Calculated properties

## AgNiF5 (C2/c), (100) surface
r²SCAN+U results
specific surface energy: 0.38 J/m²

## hexagonal Zr$_{2}$Sc$_{3}$Sb$_{3}$ (P6$_{3}$/mcm), (10-10) surface plane
r²SCAN+rVV10 results
specific surface energy: 1.44 J/m²

## hexagonal InPdEr (P-62m), (20-21) surface plane
DFT (r2SCAN) results
specific surface energy: 1.23 J/m²

## monoclinic La$_{3}$PbO$_{6}$ (C2/c), (20-1) surface plane
DFT (r2SCAN) results
specific surface energy: 0.75 J/m²

## TlLaF4 (P4/mmm), (102) surface
DFT (r2SCAN) results
specific surface energy: 0.29 J/m²

## CaCdSn (P-62m), (11-21) surface
DFT (r2SCAN) results
specific surface energy: 0.72 J/m²

## tetragonal SnGa$_{4}$Sb$_{2}$Te (I-4), (121) surface plane
r²SCAN+rVV10 results
specific surface energy: 0.70 J/m²

## monoclinic Zn$_{2}$MgSe$_{3}$ (Cc), (13-3) surface plane
r²SCAN+rVV10 results
specific surface energy: 0.58 J/m²

## Nb3Mo3SnGe (R3), (21-31) surface
DFT (r2SCAN) results
specific surface energy: 2.42 J/m²

## tetragonal YB$_{4}$ (yttrium tetraboride) (P4/mbm), (201) surface plane
DFT (r2SCAN) results
specific surface energy: 2.15 J/m²

## orthorhombic Cd$_{2}$SrO$_{3}$ (Immm), (001) surface plane
DFT (r2SCAN) results
remark: perhaps lowered by a distortion
specific surface energy: 0.72 J/m²

## tetragonal Cu$_{2}$AgSbSe$_{4}$ (I-4), (211) surface plane
DFT (r2SCAN) results
specific surface energy: 0.30 J/m²

## orthorhombic MgSr$_{3}$GeN$_{4}$ (Pnna), (111) surface plane
DFT (r2SCAN) results
specific surface energy: 1.07 J/m²

## monoclinic ZnCa$_{3}$O$_{4}$ (Cm), (100) surface plane
DFT (r2SCAN) results
remark: may be polar
specific surface energy: 0.75 J/m²

## monoclinic NpCu$_{2}$Sr$_{2}$S$_{5}$ (C2/m), (10-1) surface plane
DFT (r2SCAN) results
specific surface energy: 0.40 J/m²

## Fe2Be (I4/mcm), (103) surface
DFT (r2SCAN) results
specific surface energy: 2.79 J/m²

## tetragonal Fe2B (I4/mcm), (110) surface
DFT (r2SCAN) results
specific surface energy: 3.05 J/m²

## tetragonal Mn$_{2}$Rb$_{3}$Br$_{7}$ (I4/mmm), (001) surface plane
DFT (r2SCAN) results
specific surface energy: 0.09 J/m²

## Ba5Ta2O10 (Cmc21), (110) surface
DFT (r2SCAN) results
specific surface energy: 0.73 J/m²

## monoclinic AlNi$_{3}$LiO$_{5}$ (C2/m), (151) surface plane
r²SCAN+U results
specific surface energy: 1.06 J/m²

## Sr2PbO4-type dicadmium stannate, (010) surface plane
DFT (r2SCAN) results
specific surface energy: 1.09 J/m²

## Sc2Zr3N4 (P-3m1), (10-14) surface
DFT (r2SCAN) results
specific surface energy: 1.63 J/m²

## HoAlO3 (Pm-3m), (221) surface
DFT (r2SCAN) results
remark: perhaps lowered by a distortion
specific surface energy: 1.54 J/m²

## elemental bismuth-I, (01-15) surface plane
r²SCAN+rVV10 results
specific surface energy: 0.44 J/m²
lab value: Bi (phase not stated): mean surface energy = 0.55 J/m² (523 K, approximate value)